Formula & Symmetry & System & Theory & Direction-averaged hole mass from HSE06 [m_e] \\
\hline
Ag2MgSiSe4 & No. 7 & carriers: holes & HSE06 with spin-orbit coupling where it matters, averaged at 300 K, over all directions & 1.43 \\
zinc-blende Ge0.5Si0.5 & - & - & HSE06 with spin-orbit coupling where it matters, averaged at 300 K, over all directions & 0.31 \\